Formula  Functional  Remark  Bond dissociation energy at 0 K [eV]
gas-phase dissociation MoO2(NEtMe) → MoO2 + NEtMe  r2SCAN-D4//ωB97X-D3(BJ)  not checked against measurements  3.78